According to r²SCAN, Al4As2O9 [Pbam, #55] has a valence-band separation Ev1 − Ev2 of 0.00 eV.

At the r²SCAN level, LiTl2AlCl6 [Fm-3m, #225] shows a valence-band separation Ev1 − Ev2 of 0.00 eV.

At the r²SCAN level, BaV2TeO8 [P21/c] shows a valence-band separation Ev1 − Ev2 of 0.07 eV.

According to r²SCAN, Li2TlCuCl4 [Cmcm, #63] has a valence-band separation Ev1 − Ev2 of 0.00 eV.